Computed values

[DFT-r2SCAN] Ti2Co4InAl (P4/mmm) (remark: doubtful: two programs disagree under PBEsol): refractive index at 589 nm = 4.447, extinction coefficient at 589 nm = 3.110
[r2SCAN+rVV10] SnPbSeTe (P4/nmm, #129), -1.5% biaxial strain parallel to (001) (remark: doubtful): refractive index at 589 nm = 4.419, extinction coefficient at 589 nm = 3.270
[DFT-r2SCAN] PtSbS (P2₁3, #198), at p = 6 GPa (remark: doubtful): refractive index at 589 nm = 3.176, extinction coefficient at 589 nm = 1.331, refractive index at 193 nm = 1.949
[SCAN] Sn₆S₂PoTe₃ (C2/m, #12), under uniaxial strain of +2.25% in the [010] direction (remark: doubtful): refractive index at 589 nm = 3.862
[DFT-PBEsol] Fe₄Co₃PtB₄ (Amm2, #38): refractive index at 589 nm = 3.218, refractive index at 193 nm = 1.657
[DFT-r2SCAN] Cu₁₀AlIn (P6̄2m, #189) (remark: doubtful): refractive index at 589 nm = 0.987
[DFT-r2SCAN] TlVBr₆ (F4̄3m, #216) (remark: doubtful: two programs disagree under PBEsol): refractive index at 589 nm = 1.527
[DFT-r2SCAN] CrAs (I4₁md, #109), with the lattice vectors of VAs (remark: doubtful: two programs disagree under PBEsol): refractive index at 589 nm = 3.366, extinction coefficient at 589 nm = 2.578
[DFT-r2SCAN] SnPtNi6 (P4/mmm) (remark: doubtful: two programs disagree under PBEsol): refractive index at 589 nm = 2.253
[rMGGAC] Pb₆S₂SeTe₃ (C2/m, #12), +1.5% biaxial strain parallel to (001) (remark: doubtful): refractive index at 589 nm = 5.256